amorphous In-Ga-Zn oxide (In:Ga:Zn = 4:2:3), O atom (neighbours Zn at 2.02 Å (which has 4 O), Zn at 2.07 Å (4 O), In at 2.16 Å (4 O), In at 2.19 Å (5 O); 2.82 Å from the defect) at an O vacancy (charge +1; the missing O was bonded to 2 In and 2 Zn; nearest metals In at 2.0 Å, Zn at 2.2 Å, Zn at 2.6 Å, In at 3.2 Å and In at 3.5 Å) / HSE06 on r2SCAN geometries (remark: not checked against measurements; a learned potential made the glass; it may ionize in a larger cell; this form is never the stable one in HSE06) / isotropic ¹⁷O hyperfine coupling -116 MHz / principal ¹⁷O hyperfine value (smallest in size) -103 MHz / principal ¹⁷O hyperfine value (middle in size) -104 MHz / principal ¹⁷O hyperfine value (largest in size) -141 MHz
Ru(0001) surface with a monolayer of hydrogen adsorbed at fcc hollow sites, C atom (bonded to 2 H, N and C) of intact adsorbed BuNH2, coverage 0.99 per nm² / r2SCAN on r2SCAN+rVV10 geometries (remark: the hole is probably overscreened in this small cell) / Bader charge of C (with the core hole, counting its charge) -0.76 e / adsorbate's gain of Bader electrons with the core hole (which overstates the charge transfer) 0.32
amorphous InGaZnO4 of low density (5.53 g/cm³), In atom (bonded to 4 O; 3.28 Å from the defect) at an O vacancy holding one H (charge +1; as H on metal; the missing O was bonded to 1 In, 1 Ga and 2 Zn; nearest metals Ga at 1.9 Å, Zn at 2.0 Å, In at 2.3 Å, Zn at 2.6 Å and Ga at 3.5 Å) / DFT-r2SCAN (remark: not checked against measurements; a learned potential made the glass; without the cell's charged background, about 0.2 eV higher per unit of positive charge; with the core hole its sign may differ) / initial-state In 1s binding-energy shift (relative to its element's mean in the defect-free film) 0.21 eV / initial-state In 1s binding-energy shift (relative to the same atom without the defect) 0.07 eV
Cl adlayer on the Mo(111) surface, 1.2 nm² cell / r2SCAN+rVV10//rev-vdW-DF2 (remark: the surface itself rearranges) / mean formation energy per adsorbate (11.6 per nm², against Cl2(g)) -2.58 eV / mean formation energy per adsorbate (12.5 per nm², against Cl2(g)) -2.44 eV / mean formation energy per adsorbate (13.3 per nm², against Cl2(g)) -2.27 eV / mean formation energy per adsorbate (15.0 per nm², against Cl2(g)) -1.99 eV
the gas-phase ion-pair formation e⁻ + AlH2(NHtBu) → AlH(NHtBu)⁺ + H⁻ + e⁻ / PBE0-D3(BJ)//ωB97X-D3(BJ) (remark: not checked against measurements) / thermochemical threshold energy at 0 K 9.06 eV
amorphous oxide with a metal composition of In:Ga:Zn = 3:1:1, O atom (bonded to 2 In and 1 Ga; 3.29 Å from the defect) at interstitial H (charge +1; as a hydroxyl; nearest metals In at 2.4 Å, In at 2.8 Å, Zn at 2.8 Å, In at 2.8 Å and In at 2.9 Å) / DFT-r2SCAN (remark: such values missed their lab check; a learned potential made the glass) / quadrupole coupling C_Q of ¹⁷O 5.08 MHz / field-gradient asymmetry η 0.34
wurtzite AlN co-doped with Mg (8.33% of cation sites) and Zr (8.33% of cation sites), stress-free, one quasi-random Al40Mg4Zr4N48 cell / DFT (LDA) (remark: not checked against measurements) / lattice constant a 3.158 Å / lattice constant c 4.965 Å
(101) face of alpha-cristobalite SiO2 carrying 4.9 hydroxyls per square nanometre as single silanols, Hf atom (in C13H17Hf; bonded to 11 C, and to O of the surface) of the adsorbed product of the step O-H* + Hf(MeCp)2Me(OMe) → O-Hf(MeCp)2Me* + MeOH, coverage 0.61 per nm² / PBEsol ΔSCF on r2SCAN+rVV10 geometries (remark: not checked against measurements; the product may have lower forms; less sure for a transition metal in a compound) / core-level Hf 4f7/2 binding-energy shift (relative to Hf bonded to O and 11 C in gaseous Hf(MeCp)2Me(OMe)) 0.47 eV
amorphous In-Ga-Zn oxide (In:Ga:Zn = 5:1:6), O atom (neighbours Ga at 1.86 Å (which has 4 O), Zn at 1.99 Å (4 O), Zn at 2.00 Å (5 O), In at 2.42 Å (6 O); 2.08 Å from the defect) at an O vacancy (charge +2; the missing O was bonded to 2 In and 2 Zn; nearest metals Zn at 2.3 Å, In at 2.4 Å, Zn at 2.5 Å, In at 2.6 Å and Zn at 3.0 Å), 1 eV broadening, energy scale calibrated to ZnO's measured peak / r2SCAN with a full core hole (remark: not checked against measurements; a learned potential made the glass) / peak cross-section of the O K-edge absorption (1st of 4 peaks) 1.13 Mb / peak cross-section of the O K-edge absorption (2nd of 4 peaks) 0.74 Mb / peak cross-section of the O K-edge absorption (3rd of 4 peaks) 0.53 Mb / peak cross-section of the O K-edge absorption (4th of 4 peaks) 0.50 Mb
Σ27 (115)[1-10] symmetric tilt grain boundary in rock-salt TaC / PBEsol + Landauer transport (remark: the same calculation in r2SCAN missed its lab check on pure metals' clean boundaries) / specific resistance 1.90 fΩ m² / mean electron reflection probability 65.8 % / Landauer conductance per area 0.3464 ×10¹⁵ S/m²
Si(100) (2×1) reconstructed surface with every dimer atom capped by one Cl, reaction GeCl4 → GeCl3* + Cl* (opening one of the surface's Si-Si bonds), 1.18 nm² cell / optB88-vdW//r2SCAN+rVV10 (remark: r2SCAN+rVV10 missed its lab check on barriers; a higher saddle may lie on the way; its electronic state is in doubt; the saddle covers only part of the step) / activation barrier (from the adsorbed state) 1.85 eV / transition-state energy (relative to the separated reactants) 1.45 eV
reaction RuCp2* → Ru(cyclo[CCHCHCHCH])(Cp)* + H* on Ru/Si-terminated CsCl-type RuSi(110) / RPBE//rev-vdW-DF2 (remark: the barrier may be too low, as DFT didn't follow the whole path) / energy of the transition state relative to the gas-phase reactant 1.07 eV
elementary step *AlCl + *H → *Al + *HCl over Rh(111) / r2SCAN+rVV10//rev-vdW-DF2 (remark: the same calculation in rev-vdW-DF2 missed its lab check; the slab's lower magnetic state isn't used) / activation barrier from the separately adsorbed reactants 2.27 eV
O2 molecule at an interstitial site in amorphous InGaZnO with an In:Ga:Zn ratio of 1:1:2, at a site beside a void where it rests at charge 0 as a triplet O2 molecule, with O bonded to no metal, and O bonded to no metal, Fermi level at the conduction band minimum, against O2 gas / DFT-r2SCAN (remark: a learned potential made the glass; not checked against measurements, and a related check on crystals missed; without dispersion; one site in one model) / formation energy (charge 0) 0.38 eV
HfO2:(Al,Nb) in the polar Pca2₁ phase, on 3.12% and 3.12% of cation sites respectively, stress-free, one quasi-random Hf30AlNbO64 cell, uniform polarization reversal with the polar and spacer layers swapping roles / DFT-PBEsol (remark: the same calculation in r2SCAN+rVV10 missed its lab check; real films switch at far lower fields) / intrinsic coercive field from the path's steepest slope (forward) 12.6 MV/cm / intrinsic coercive field from the path's steepest slope (backward) 12.4 MV/cm
Ge–Si bond oxidation in GeF3-SiH3 (SiGe cluster model) by aqueous H2O2, 3 further explicit waters, etchant at 1 mol/L, an alternative to the lowest path found, multistep oxidation / ωB97M-V/SMD//B3LYP-D4 (remark: this method missed its lab check; rough, as a constrained structure stands in for a saddle; ωB97M-V's barriers for Ge and SiGe are far above those from measured etch rates) / Gibbs energy barrier at 25 °C (largest rise from the reactants or any minimum reached first) 80.8 kJ/mol
a shorted capacitor of polar (Pca21) ZrO2 (001) between Rh(111) electrodes, 8 cation planes thick, fcc Rh strained to fit the film, abrupt single-domain model, polarization counted from cubic fluorite / PBEsol with a finer k-mesh on r2SCAN+rVV10 geometries (remark: the same calculation in r2SCAN+rVV10 missed its lab check; includes any change in the interface's bonding) / change in the electron barrier on polarization switching (pointing away from the electrode minus toward it) -0.34 eV
gaseous RhMe(CO)3, name: tricarbonyl(methyl)rhodium / binary-encounter-Bethe (BEB) theory on Hartree-Fock orbitals with an ωB97M-V threshold (remark: not checked against measurements; Hartree-Fock's electronic state may differ from DFT's) / electron-impact ionization rate coefficient (Maxwellian electrons, kT = 2 eV) 4.3e-16 m³/s / electron-impact ionization rate coefficient (Maxwellian electrons, kT = 3 eV) 3e-15 m³/s / electron-impact ionization rate coefficient (Maxwellian electrons, kT = 5 eV) 1.8e-14 m³/s / electron-impact ionization rate coefficient (Maxwellian electrons, kT = 10 eV) 9.7e-14 m³/s
cubic nickel monoaluminide (NiAl) in Pm-3m, cubic, (4 4 -1) face, unreconstructed, vicinal to (110), second lowest-energy edge termination in PBEsol at midway chemical potentials, whose least coordinated atom is Ni with 7 neighbours, with 0.5 fewer Al atoms per period than the crystal and its terraces would have / r2SCAN+rVV10 on rescaled PBEsol geometries (remark: not checked against measurements) / work function 4.78 eV
NO adsorbate on a clean TiN(100) substrate, coverage 0.86 per nm², intact / r2SCAN+rVV10 (remark: this method missed its lab check) / adsorption energy (negative if bound) -2.12 eV
cristobalite-like GeSe2 in I-42d, S on Se's site / r2SCAN+rVV10 (remark: this charge state isn't settled) / distance from the S atom to its nearest neighbour, Ge (charge -2) 2.24 Å / displacement of the S atom from the lattice site (charge -2) 0.20 Å
amorphous HfO2 with 6.7 OH per nm², butanethiol adsorbed, 1.19 nm² cell / transition-state theory on optB88-vdW//r2SCAN+rVV10 (remark: not checked against measurements; one patch of a glass that a learned potential made) / Arrhenius activation energy of molecular desorption (250 °C) 1.06 eV / log10 of the rate constant of molecular desorption in s⁻¹ (150 °C) 5.3 / log10 of the rate constant of molecular desorption in s⁻¹ (250 °C) 7.7 / log10 of the rate constant of molecular desorption in s⁻¹ (350 °C) 9.3 / log10 of the rate constant of molecular desorption in s⁻¹ (450 °C) 10.5
C2H4* → 2 CH2* on Ni(111) / RPBE//rev-vdW-DF2 (remark: not checked against measurements) / reaction energy (each species adsorbed separately) 0.57 eV
AlN (wurtzite), La content 8.33% of all cation sites, adjacent basal planes filled in turn by La, stress-free, Al44La4N48 cell / DFT-PBEsol (remark: the same calculation in r2SCAN+rVV10 missed its lab check) / optical permittivity perpendicular to c 5.25 / optical permittivity along c 5.24
Pca2_1 Hf0.5Zr0.5O2 (011) slab in vacuum (8 cation layers), polar axis c, Hf and Zr in alternate planes, with 3 NH3 taken up on each face per 37 Å² cell / r2SCAN+rVV10 (remark: not checked against measurements) / mean cation Bader charge in cation layer 7 (counted from the polarization's positive face) 2.66 e / mean cation Bader charge in cation layer 8 (counted from the polarization's positive face) 2.64 e
gaseous SiCl3CH3, 10 Pa in 100 Pa of N2 / unimolecular rate theory on r2SCAN-D4//PBE0-D3(BJ) (remark: the same calculation in ωB97M-V missed its lab check on main-group rates) / log10 of the total one-step unimolecular decomposition rate in s⁻¹ (100 °C) -31.6 / log10 of the total one-step unimolecular decomposition rate in s⁻¹ (200 °C) -21.2 / log10 of the total one-step unimolecular decomposition rate in s⁻¹ (300 °C) -14.3 / log10 of the total one-step unimolecular decomposition rate in s⁻¹ (400 °C) -9.5 / temperature at which the total one-step unimolecular decomposition rate reaches 0.01 s⁻¹ 685 °C
LiPdH in P4/mmm, r2SCAN structure / HSE06 + Boltzmann transport with a constant mean free path (remark: the same calculation in r2SCAN missed its lab check; a component's sign depends on the scattering that is assumed) / ordinary weak-field Hall coefficient at 295 K (negative if electron-like) (field along a) -3.23 ×10⁻¹⁰ m³/C / ordinary weak-field Hall coefficient at 295 K (negative if electron-like) (field along c) 3.15 ×10⁻¹⁰ m³/C / ordinary weak-field Hall coefficient at 295 K (negative if electron-like) (averaged over directions) -1.10 ×10⁻¹⁰ m³/C
second transition state in the aqueous cleavage of the Si-N bond of Si(OSiH3)3-NHSiH3 (a cluster model of silicon oxynitride) by OH⁻, 3 further explicit waters, etchant at 1 mol/L, associative path; at this point: H transfer / ωB97M-V/SMD//B3LYP-D4 / Si-N Wiberg bond order (bond to the leaving group) 0.50 / intrinsic atomic orbital charge on the central Si 1.81 e / intrinsic atomic orbital charge on the leaving N -1.04 e
NiSi(010) (clean surface, Pnma indexing, b = shortest axis), C atom (bonded to 2 H, C and S) of intact adsorbed EtSH, coverage 0.89 per nm² / PBEsol ΔSCF on r2SCAN+rVV10 geometries (remark: not checked against measurements; the thin slab distorts; the surface is metastable, as it has a lower form; at best metastable, as a reacted form is lower) / core-level C 1s binding-energy shift (relative to C bonded to 2 H, C and S in gaseous EtSH, after adding the adsorbate-free surface's work function) -1.33 eV
Ta-substituted θ-CuAl2(001) (Al-terminated, one Al → Ta, site depth 2.3 Å) / RPBE on rescaled rev-vdW-DF2 geometries (remark: the same calculation in rev-vdW-DF2 missed its lab check on pure metals) / substitution energy (Ta taken from solid Ta, Al returned to solid Al) 0.65 eV / segregation energy (from the like site 4.7 Å deep, negative if this site is favored) 0.20 eV
cubic vanadium (V) in Im-3m, cubic, one oxygen atom captured by a single vacancy, O next to 5 V, including the vacancy's formation, O taken from H2O with release of H2 / PBEsol on rescaled r2SCAN geometries (remark: not checked against measurements; run without spin, though r2SCAN would give the crystal moments) / solution energy (without zero-point energy) 0.17 eV / solution energy (with zero-point energy from r2SCAN) -0.04 eV
[SbF2(OH)(H2O)2] species in an aqueous medium, distorted square pyramidal, singlet / B3LYP-D4/C-PCM with no outer waters / highest harmonic wavenumber 3833 cm-1